TlNaO (space group P6_3mc), (0001) biaxial strain, ε = -0.5% | DFT-LDA | CBM effective mass 0.25 m₀
Al3P2As (space group P3m1), +1.6% biaxial strain in the (0001) plane | GGA-PBE | CBM effective mass 0.34 m₀
InGaAl8As10 (space group Cm), +1% biaxial strain in the (100) plane | GGA-PBE | CBM effective mass 0.08 m₀
TiSn2Pb3O9 (space group Pm) | AM05 | CBM effective mass 0.42 m₀